First-principles data

O vacancy with 2 N in place of 2 O beside it near the interface of monoclinic HfO2(001) on amorphous SiO2, 0.7 Å from interface 1, on the monoclinic HfO₂ side
functional: HSE06
remark: one site in one model; a metastable level; involves a charge at which two N have bonded as N2 or its anion; the defect moves or rebonds away from this site; a nearby site is lower; a lower state of another sort isn't counted; this method missed its lab check
thermodynamic transition level ε(+4/+3) referenced to the valence band maximum of monoclinic HfO₂: 1.51 eV